First-principles data

Crystal  Case  Method  Remark  VBM energy with the top-side vacuum level set to zero [eV]  E$_{CBM}$ − E$_{vac}$ (top side) [eV]
3-layer stack of InSe in AbbA CaaC AccA stacking  sites lettered from the bottom, anions in capitals  rev-vdW-DF2  not checked against measurements  -5.713  -4.976